First-principles data

* Cs₃H₂F [Immm, No. 71], (001) surface plane, 13.0 Å thin film: PBEsol electron affinity 0.7 eV
* UPS [P4/nmm, No. 129], V_U (q = 0), 24 atoms/cell: PBEsol average outward breathing displacement of the defect's nearest neighbours -0.072 Å, largest atomic shift in the host crystal 0.123 Å
* SrLaTi₂O₆ [Pmn2₁, No. 31], N_O (site 3 of 4), on 1 of 24 sublattice sites: PBEsol electronic DOS in a window of about ±0.4 eV centered on the Fermi energy 0.248 states/eV per atom
* NaGaO2 [Pna21], (010) surface, 3.6 Å film: HSE06 surface energy per unit area 1.1 J/m²